First-principles data

Task: estimate the r2SCAN result for an O atom (bonded to 2 In, 1 Ga and 1 Zn; to 1 In, 1 Ga and 1 Zn without the defect; 2.74 Å from the defect) at an O vacancy (charge 0; the missing O was bonded to 2 In, 1 Ga and 1 Zn; nearest metals In at 1.4 Å, Ga at 1.7 Å, Zn at 2.5 Å, In at 2.5 Å and In at 3.7 Å) in amorphous phase of In-Ga-Zn-O with 3:1:1 cation stoichiometry (remark: not checked against measurements; a learned potential made the glass; with the core hole its sign may differ).
Answer: ΔE_B(O 1s, initial state) with respect to the pristine-film O average -0.35 eV and initial-state contribution to the O 1s binding energy shift, referenced to the same atom with no defect present 0.06 eV

Task: estimate the ωB97X-D3(BJ) result for gaseous Rh(NMe2)⁻ (doublet, anion of: (dimethylamido)rhodium).
Answer: net atomic charge of rhodium in the Hirshfeld scheme -0.47 e, Hirshfeld charge on the NMe2 ligand -0.53 e, Hirshfeld N_α − N_β for the Rh atom 0.93 and Hirshfeld ρ_spin(NMe₂) 0.07

Q: What does optB88-vdW//r2SCAN+rVV10 give for the reaction C4H9O2* + H2O → C4H10O2 + OH* at a full inhibitor layer of butanal (bound by butanal + H* → C4H9O*; 3.0 per nm²) on hydroxylated m-ZrO₂(1̄11), bridging OH coverage 4.5 nm⁻² (1.33 nm² cell) (remark: r2SCAN+rVV10 missed its lab check on layers' densities and losses; a higher saddle may lie on the way)?
A: The E_a from the adsorbed state is 1.26 eV and the energy of the transition state with respect to the separated reactants is 0.02 eV.

Q: What does HSE06 ΔSCF on r2SCAN+rVV10 geometries give for a C atom (in C6H16NSi; bonded to 3 H and C; one of 2 alike) of the adsorbed product of the step O-H* + SiMe3(NEt2) → O-SiMe2(NEt2)* + CH4 on OH-terminated α-cristobalite SiO₂(101) bearing 4.9 single Si–OH groups per square nanometer (coverage 0.61 per nm²) (remark: its lab check passed, but had no case like this; the product may have lower forms)?
A: The C 1s binding energy (referenced to the vacuum level of the adsorbate-free surface, calibrated to one measured line) is 290.35 eV.

Task: estimate the transition-state theory on optB88-vdW//r2SCAN+rVV10 result for the reaction [C4H10O3P]* + MoCl5 → Cl* + [C4H10O3P]MoCl4* at a full inhibitor layer of butylphosphonic acid (bound by BuPO3H2 → PC4H10O3* + ½ H2; 5.7 per nm²), less one molecule per cell, on clean Ru(0001) (1.57 nm² cell, gas at 10 Pa) (remark: not checked against measurements; each molecule is taken to wait as the bound ion; from a constrained structure, not a true saddle; includes a rearrangement of the surface; the adsorbed precursor is ionized, so this holds only at about one per cell; the reference layer relaxed to a lower form; the top may be a constrained point on the way into the layer; with estimated vibrations).
Answer: Arrhenius activation energy of the reaction from the adsorbed state at 400 °C 1.17 eV and log10[k(400 °C)/s⁻¹] for the adsorbed precursor state reacting 3.4

Q: What does HSE06 ΔSCF on r2SCAN geometries give for a Ga atom (neighbours O at 1.86, 1.91, 1.93, 1.95 and 2.17 Å; nearest metal Ga at 2.76 Å) in amorphous InGaZnO4 (defect-free, quenched sample 8) (remark: not checked against measurements; a learned potential made the glass)?
A: The ΔE_B(Ga 2p) with respect to the pristine-film Ga average is 0.26 eV.

Task: estimate the HSE06 result for cobalt-doped tetragonal Hf₀.₅Zr₀.₅O₂ (space group P42/nmc) with Co on 3.12% of its cation sites and compensating vacancies on 1.56% of its O sites (stress-free, one quasi-random Zr16Hf15CoO63 cell) (remark: not checked against measurements).
Answer: short lattice constant of the pseudocubic cell 5.070 angstrom, second-longest pseudocubic lattice parameter 5.071 angstrom and maximum pseudocubic lattice parameter 5.185 angstrom

Task: estimate the HSE06 result for an N vacancy near the interface of a Si₃N₄ layer on the polar faces of GaN (6.0 Å into the GaN from interface 2, the N face, (000-1), of GaN against Si3N4, at a site bonded to 4 Ga) (remark: one site in one model; a metastable level; this method missed its lab check).
Answer: Franck–Condon (vertical) charge transition level, +2 → +1, above the GaN valence band edge 1.26 eV, lattice relaxation energy following the vertical +2 → +1 transition 0.91 eV and mass-weighted distortion ΔQ (+2/+1) 3.6 amu^½ Å

Task: estimate the PBE0-D3(BJ)//ωB97X-D3(BJ) result for the gas-phase electron-impact dissociative ionization GeH₂(OH)₂ + e⁻ → OH⁺ + GeH₂(OH) + 2e⁻ (remark: not checked against measurements).
Answer: 0 K thermochemical limit for the reaction 17.25 eV

Q: What does r2SCAN+rVV10 give for BuNH2 adsorbed on Si(100)-(2×1), with one H on each dimer atom (coverage 0.85 per nm², intact) (remark: not checked against measurements)?
A: The electronic adsorption energy ΔE_ads, exothermic negative is -0.38 eV.

Task: estimate the (RPA+rSE)@PBEsol//r2SCAN+rVV10 result for the reaction OH(surface) + HF(g) → F(surface) + H2O(g) on amorphous HfO2 with 6.7 OH per nm², after replacing 3.3 OH per nm² by F (1.20 nm² cell) (remark: not checked against measurements; a rebuilt layer, which a real surface needn't reach; one patch of a glass that a learned potential made; rSE may overbind here).
Answer: ΔE_r averaged over coverage from 0 to this value -0.53 eV

Q: What does RPBE//PBE0-D3(BJ) give for the gas-phase reaction Cu(hfac)(cod) → Cu(cod) + hfac (cod: 1,5-cyclooctadiene, hfac: hexafluoroacetylacetonate) (remark: not checked against measurements)?
A: The Δ_rH(298 K) is 429.8 kJ/mol.

Q: What does optB88-vdW give for D022 Al₃Ta?
A: The change in equilibrium volume relative to rev-vdW-DF2 is 0.6 %.

Q: What does r2SCAN give for a Zn atom (bonded to 4 O; 2.83 Å from the defect) at an O vacancy (charge 0; the missing O was bonded to 1 In, 1 Ga and 2 Zn; nearest metals In at 1.5 Å, Ga at 1.8 Å, Zn at 1.8 Å, Zn at 2.8 Å and Ga at 3.7 Å) in amorphous phase of In-Ga-Zn-O with 2:1:1 cation stoichiometry (remark: such values missed their lab check; a learned potential made the glass)?
A: The QCC C_Q for Zn-67 is -22.1 MHz and the quadrupolar asymmetry parameter η_Q is 0.79.

Task: estimate the RPBE//rev-vdW-DF2 result for the reaction HF* + O* → OH* + F* on W(110).
Answer: activation barrier from reactants adsorbed at infinite separation 0.12 eV

Task: estimate the optB88-vdW//rev-vdW-DF2 result for CH₃CHCH₂N(CH₃)CH₃* dissociation into CH₃CHCH₂* and N(CH₃)₂* on the Al-terminated θ-CuAl₂(001) surface (remark: not checked against measurements).
Answer: ΔE_r (each adsorbed species calculated separately) -0.35 eV